Calculated properties

With rev-vdW-DF2, we obtain for SiCl$_{3}$ adsorbed on Si-terminated Mo$_{3}$Si(110) precovered with 14.8 F per nm² (slab cell with a surface area of 1.35 nm²) (remark: the surface itself rearranges; the layer rearranges into a higher form than its reference, and a lower one may exist; the layer has a lower arrangement that the search missed; may include a further rebuilding of the surface) a minimum Si-Si bond length between adsorbate and surface of 2.41 Å, a nearest surface Mo distance from adsorbate Cl of 2.57 Å and a d$_{max}$(Cl-Si) within the adsorbate of 2.21 Å.
Calculations on SiH$_{3}$SiH$_{2}$* on Si-terminated tetragonal WSi$_{2}$(112) with O* preadsorbed at 12.9 nm⁻² (slab cell with a surface area of 1.24 nm²) with rev-vdW-DF2 (remark: the surface itself rearranges; may include a further rebuilding of the surface) yield a minimum Si-Si bond length between adsorbate and surface of 2.42 Å, a d$_{max}$(Si-H) within the adsorbate of 1.58 Å and an intra-adsorbate Si–Si bond length of 2.36 Å.
Calculations on SiH3SiHSiH3 adsorbed on Si-terminated TaSi2(10-12) precovered with 6.5 I per nm² (1.53 nm² cell) with rev-vdW-DF2 (remark: the surface itself rearranges; the layer rearranges into a higher form than its reference, and a lower one may exist; an adsorbate has partly split; the search may have missed a lower arrangement of the layer) yield a minimum Si-Si bond length between adsorbate and surface of 2.30 Å, a nearest surface Ta distance from adsorbate Si of 2.63 Å, a nearest surface Ta distance from adsorbate H of 1.86 Å, a d$_{max}$(Si-H) within the adsorbate of 1.76 Å and a r$_{max}$(Si–Si), adsorbate-internal bonds of 2.69 Å.